Calculated properties

## aqueous [CuF3]²⁻, distorted T-shaped, singlet
ωB97M-V/SMD//B3LYP-D4 with no outer waters results
smallest Wiberg bond order among the Cu–F bonds: 0.07
maximum Cu–F Wiberg bond index: 0.20